{"compound": "(0001) face of beta-Si₃N₄ carrying 6.0 NH₂ sites and 6.0 NH sites per nm²", "system": "band of the symmetric N-H stretch of weakly hydrogen-bonded NH2 bonded to Si (5 modes per cell) at the reacting site before the step N-H* + Hf(NMe2)4 → N-Hf(NMe2)3* + HNMe2, cell covering 1.5 square nanometres", "method": "rev-vdW-DF2", "d_avg of the bonds involved in the stretching mode [Å]": 1.021}
{"compound": "SiO₂(101) (α-cristobalite, 4.9 single silanols/nm²)", "system": "band of the symmetric C-H stretch of CH3 bonded to Si (one mode per cell) at the reacting site after the step O-H* + SiMe2(NMe2)2 → O-SiMe(NMe2)2* + CH4, cell covering 1.6 square nanometres", "method": "rev-vdW-DF2", "remark": "the product may have lower forms", "d_avg of the bonds involved in the stretching mode [Å]": 1.103}
{"compound": "otherwise H-saturated Si(110) surface", "system": "band of the Si-H stretch of SiH3 bonded to Ge (one mode per cell) at the reacting site before the step SiH3* → SiH* + H2(g) (at two bonded surface atoms (Ge-SiH3 and Ge-H)), cell covering 1.3 square nanometres", "method": "GGA-PBEsol", "d_avg of the bonds involved in the stretching mode [Å]": 1.495}
{"compound": "OH/H-terminated Ge(100)-(2×1) (one of each per dimer, all OH on the same side of the dimer row)", "system": "band of the O-H stretch of OH bonded to Ge (3 modes per cell) at the reacting site before the step O-H* + MoO2Cl2 → O-MoO2Cl* + HCl, cell covering 1.3 square nanometres", "method": "rev-vdW-DF2", "d_avg of the bonds involved in the stretching mode [Å]": 0.976}
{"compound": "hydroxylated monoclinic HfO₂(-111) slab carrying 2.3 bridging and 2.3 terminal OH groups per square nanometer", "system": "band of the antisymmetric W-F stretch of F bonded to W (one mode per cell) at the reacting site after the step O-H* + WF6 → O-WF5* + HF, cell covering 1.3 square nanometres", "method": "GGA-PBEsol", "remark": "the product may have lower forms", "d_avg of the bonds involved in the stretching mode [Å]": 1.855}
{"compound": "hydroxylated (111) surface of bixbyite In₂O₃ with a bridging OH density of 3.4 nm⁻²", "system": "band of the O-H stretch of OH bonded to two In (one mode per cell) at the reacting site before the step O-H* + MoO2Cl2 → O-MoO2Cl* + HCl, cell covering 1.8 square nanometres", "method": "r2SCAN+rVV10", "d_avg of the bonds involved in the stretching mode [Å]": 0.962, "interatomic force constant along the bond axis, from the Cartesian Hessian [eV/Å²]": 50.1}